Simulation summary

Nb<sub>2</sub>Sb<sub>2</sub>S<sub>7</sub> [Imm2] was studied in r2SCAN+rVV10 shifted to the HSE06 gap, where its long-wavelength refractive index equals 3.52, its optical permittivity ε<sub>opt</sub> equals 12.4, its n at 589 nm equals 3.73, its long-wavelength birefringence equals 0.582, its 589 nm birefringence equals 1.791 and its energy at which direct absorption first reaches 1 per micrometre equals 1.04 eV.
Within r2SCAN+rVV10 shifted to the HSE06 gap, C2H3CuN4S [P21/c] is found to have a long-wavelength refractive index of 1.99, an optical permittivity ε<sub>opt</sub> of 3.95, a n at 589 nm of 2.06, a long-wavelength birefringence of 0.234, a 589 nm birefringence of 0.256 and an Abbe no. of 18.
Within r2SCAN shifted to the HSE06 gap, CmTaO4 [P2/c] is found to have a long-wavelength refractive index of 2.08, an optical permittivity ε<sub>opt</sub> of 4.32, a n at 589 nm of 2.12, a long-wavelength birefringence of 0.116, a 589 nm birefringence of 0.127 and an Abbe no. of 42.
K<sub>2</sub>Na<sub>3</sub>GaBr<sub>6</sub> [C2/m] was studied in r2SCAN+rVV10 shifted to the HSE06 gap, where its long-wavelength refractive index equals 1.79, its optical permittivity ε<sub>opt</sub> equals 3.19, its n at 589 nm equals 1.83, its long-wavelength birefringence equals 0.022, its 589 nm birefringence equals 0.024 and its Abbe no. equals 23.